Simulation summary

| Crystal | Space group | System | Theory | Remark | Result |
|---|---|---|---|---|---|
| cubic yttrium(III) oxide | Ia-3 | pair made of Si incorporated on the Y sublattice and Si incorporated on the Y sublattice, defect charge +2, C1 point symmetry | DFT-r2SCAN | - | d_avg(Si–O) for the second of two defect Si atoms (4 O neighbors) 1.682 Å; average distance between one of the two defect Si atoms and 4 neighboring O atoms 1.681 Å; total spin magnetic moment 0 μB |
| TiN(111), with a full layer of NH in the places of the next N | - | reacted SiH2I2 (split into SiH2 (on N) and 2 × I (with no bond to the surface)), coverage 1.08 per nm² | r2SCAN on r2SCAN+rVV10 geometries | an idealized termination; other products may be lower | work function with the adsorbate present 6.10 eV |
| RhCl on the Al/Rh-terminated (110) surface of RhAl at an initial I coverage of 4.9 atoms nm⁻² | - | 1.01 nm² surface supercell | r2SCAN+rVV10//rev-vdW-DF2 | the same calculation in rev-vdW-DF2 missed its lab check on clean surfaces | formation energy, ΔE_form, using solid Rh, HCl gas and H2 gas as references -0.52 eV; change in E_ads with respect to the pristine surface (positive = less strongly bound) -0.27 eV |
| a single In adatom on Os(0001) | - | - | DFT-PBEsol | the same calculation in r2SCAN+rVV10 missed its lab check on metal adatoms | E_ads (vs. isolated atom, negative = bound) -3.483 eV |
| Dy2O3 | Ia-3 | K on Dy's site, on the 8a site with 6 O neighbours at a mean 2.28 Å | r2SCAN with HSE06 band edges + a polaron self-interaction correction | such peaks were too low in GaN | peak emission energy E_em for electron capture at charge -1 (if radiative) 2.95 eV |
| fluorinated monoclinic HfO2(001) surface with 7.6 bridging F atoms per nm² | - | C atom (in C6H15O3Si; bonded to 2 H, O and C; one of 3 alike) of reacted Si(OEt)4 (split into C6H15O3Si (on Hf and O) and C2H5O (on Hf)), surface concentration Γ = 0.95 nm⁻² | r2SCAN ΔSCF on r2SCAN+rVV10 geometries | its lab check passed, but had no case like this; one of several forms of this termination; the surface is metastable, as it has a lower form; other products may be lower | C 1s BE (vs. E_vac of the adsorbate-free surface, one-point calibration to experiment) 292.19 eV |
| reaction RuCp2* + H* → Ru(Cp)* + CpH* on Ru(10-15) | - | - | harmonic transition-state theory on r2SCAN+rVV10//rev-vdW-DF2 | the same calculation in rev-vdW-DF2 missed its lab check on barriers; an adsorbate's ring lies on the surface, and has nearly left its metal; only an estimate, as no saddle converged | 300 °C reverse rate constant per site at unit coverages, log10(k/s⁻¹) -9.2 |
| Ta at the CSL interface of Mo(110) with two graphene layers | - | one solute per 1.12 nm² of interface, 16:22 surface-cell match, rotation angle 6.2°, graphene under -0.1% and -2.6% in-plane strain | r2SCAN+rVV10 | the same calculation in r2SCAN missed its lab check; an idealized interface, with no sites tried inside the graphene | effect of solute on work of separation, per solute atom, Rice-Wang (positive = cohesion-enhancing, negative = embrittling), Mo-side fracture surface carrying the solute 0.13 eV; change in work of separation per unit area (solute on the Mo fracture surface) 0.02 J/m^2 |